Simulation summary

TM gives a L21 AlCu₂Mn(110) slab (8.3 Å film) a magnetization M of 0.97 μB per atom.